Calculated properties

compound & space group & system & functional & remark & lattice thermal conductivity at 300 K for a defect concentration of 1 × 10¹⁷ cm⁻³ [W/m·K] & lattice thermal conductivity at 300 K for a defect concentration of 1 × 10¹⁸ cm⁻³ [W/m·K] & k$_{L}$ (300 K, defect conc. 1e19 cm⁻³) [W/m·K] & phononic thermal conductivity at 300 K with 1 × 10²⁰ defects per cubic centimeter [W/m·K] & phonon heat conductivity for 1 × 10²¹ defects per cubic centimeter at 300 K [W/m·K] \\
\hline
rhombohedral indium gallium zinc oxide & R3m, No. 160 & Al$_\text{Zn}$ defect, ordered host, defect charge +1, carrier scattering of phonons omitted, direction-averaged & r2SCAN + T-matrix and Boltzmann transport & this method missed its lab check on dopants that give free carriers; the defect's scattering is probably a little low; the real, disordered material conducts heat much less well & 24.8 & 24.7 & 24.5 & 22.5 & 15.5 \\